Computed values

Crystal; Space group; Theory; Shortest interatomic distance [Å]
monoclinic SrCuTaS4; P21/m, #11; r2SCAN meta-GGA; 2.264
monoclinic PdAgF4; P21/c, #14; r2SCAN meta-GGA; 1.955
monoclinic Ti2VN3; P21/m, #11; DFT (PBEsol); 2.044
monoclinic Ta5Mo3; C2/m, #12; r2SCAN meta-GGA; 2.735
ScHf2Zr3N6; C2/m; r2SCAN meta-GGA; 2.237
monoclinic Ag2GeS3; P21/c, #14; r2SCAN meta-GGA; 2.189
monoclinic Au2SnBi2; P21/m, #11; r2SCAN meta-GGA; 2.686
monoclinic Sr2Pt2InSn3; Cm, #8; r2SCAN meta-GGA; 2.766
monoclinic V4W5; C2/m, #12; r2SCAN meta-GGA; 2.650
monoclinic PtPd3P; C2/m, #12; r2SCAN meta-GGA; 2.377
Zr5S2; C2/c; r2SCAN meta-GGA; 2.555
monoclinic CdSnZnO3; P21/m, #11; HSE06 hybrid DFT; 1.973